Calculated properties

* Cu2Ti3O7 (P2_1/c): r2SCAN meta-GGA V/N 12.6 Å3/atom
* Ca3La3Os2O12 (P1): r2SCAN meta-GGA V/N 13.6 Å3/atom
* AuTaO2F2 (Cmmm): r2SCAN meta-GGA V/N 15.8 Å3/atom
* Rb2CuVTe2Se2 (Fdd2): r2SCAN+rVV10 V/N 31.9 Å3/atom